Calculated properties

an O vacancy in a stack of amorphous SiO2 between TaN(001) electrodes with 4.0 more O per nm², 3.9 Å from the electrode's outer plane at interface 2, in the amorphous SiO2, at a site bonded to 2 Si, 8.0×10¹³ per cm² by HSE (remark: one site in one model; in the electrode's N vacancy, the O ends in a void beside the site; not checked against measurements) -> gettering energy of this site's O into interior interstitial sites of the electrode (negative = favorable) 3.67 eV, reaction energy for O scavenging from this site by an existing N vacancy in the electrode (negative = exothermic) 3.34 eV